Simulation summary

## alpha-quartz SiO2 [P3221], P on Si's site next to Zr on Si's site, charge 0, spin 1/2, about C1 symmetry
r2SCAN on HSE06 geometries results
remark: this charge is never the stable one
total net spin on oxygen atoms: 0.42 electrons
total net spin on phosphorus atoms: 0.55 electrons
total net spin on silicon atoms: 0.03 electrons
total net spin on zirconium atoms: 0.00 electrons